Simulation summary

triclinic Ga7TcSi8O28 (P1) was studied in r²SCAN, where its shear modulus equals 68 GPa and its Young's modulus equals 172 GPa.